Crystal; Symmetry; Case; Functional; Remark; Result
trigonal CaSnF₆; P312, #149; 4 GPa; GW (G0W0@PBE); -; calculated E_gap 9.74 eV
tetragonal HfNi₂Cu; I4̄m2, #119; -; DFT (PBEsol); -; K_0 185 GPa
L12 CrPd₃; Pm3̄m, #221; +6.75% [110]/[001] shear strain; DFT (PBEsol); "not the ground state; without LO-TO splitting"; highest optical phonon frequency at Γ 255 cm-1
monoclinic Tl₂TeSeO₆F₂; Pm, #6; -; DFT (PBEsol); -; "hole effective mass (harmonic mean over directions) 1.353 m_0; frequency of the highest optical mode at Γ in the computed cell 783.0 cm-1"
tetragonal CaZrPd₂; P4/mmm, #123; -; optB88-vdW; doubtful; ⟨v_F⟩ 4.246 10⁵ m/s
monoclinic InAu₂Bi; Pm, #6; -; HSEsol; doubtful: it relaxed to a cell whose proportions differ from the given one's by over 8%; volume per atom 22.1 Å³/atom
monoclinic Li₃TaSe₃S; Cm, #8; -; HSE06 hybrid DFT; -; calculated E_gap 3.14 eV
rhombohedral barium zirconium oxide (BaZrO₃); R3̄, #148; -; HSE06+BSE; -; "binding energy of the first direct exciton 0.618 eV; energy of the lowest optically active exciton 5.405 eV; real part of the complex refractive index at 589 nm with excitonic effects 2.082"
orthorhombic ordered Ba₀.₅Ca₀.₅O; Pmma, #51; -; PBEsol+D3(BJ); doubtful: it includes the strain energy of another functional's geometry; enthalpy of mixing ΔH_mix from the P63/mmc end members BaO and CaO 179.8 meV/atom
BeMg3Se4; I-42m; on the lattice of BeMg3S4; MS-B86bl; -; calculated minimum vertical band gap 3.297 eV
trigonal Ga₅Al₃N₇P; P3m1, #156; -; r2SCAN meta-GGA; -; volume per atom 12.0 Å³/atom
monoclinic PNO; Cc, #9; (001)-plane biaxial strain: +3%, cell clamped out of plane; HSE06 hybrid DFT; -; calculated E_gap 6.62 eV
Cd2ZnSSe2; Imm2; -; r2SCAN meta-GGA; without LO-TO splitting; highest optical phonon frequency at Γ 271 cm-1
Hf4AuC2P; P-6m2; -; PET-OMat-S (machine-learned potential); -; "elastic tensor component C44 85.19 GPa; isotropic Poisson ratio (VRH) 0.280; longitudinal sound velocity v_l (polycrystalline) 4.729 km s⁻¹; aggregate shear-wave velocity V_S 2.615 km s⁻¹; Θ_D (elastic) 345.1 K"
Sc2Te2S; R-3m; -; vdW-DF-C09; without LO-TO splitting; highest optical phonon frequency at Γ 278 cm-1
orthorhombic Ga₃AlBP₅; Imm2, #44; -; r2SCAN meta-GGA; -; electron band mass 0.39 m_0